Computed values

Formula  Space group  Case  Method  Result
Heusler AlCo2Ti  Fm-3m  +3.6% biaxial strain in (001), no Poisson relaxation  DFT-r2SCAN  lowest q = 0 optical phonon frequency ν_opt (minus sign if imaginary) 201.7 cm⁻¹
orthorhombic AlIr2Mg2  Immm  -  DFT-PBEsol  lowest q = 0 optical phonon frequency ν_opt (minus sign if imaginary) 83.95 cm⁻¹; λ 0.212; mean free path le of conduction electrons at 300 K 14.30 nm
Mg4Cl3FAt4  I-42m  -  r²SCAN+D3(BJ)  lowest q = 0 optical phonon frequency ν_opt (minus sign if imaginary) -107.5 cm⁻¹
monoclinic Zn2BeHgS2Se2  P2  +1.5% [001]/[010] shear strain  DFT-HSE06  lowest q = 0 optical phonon frequency ν_opt (minus sign if imaginary) 49.89 cm⁻¹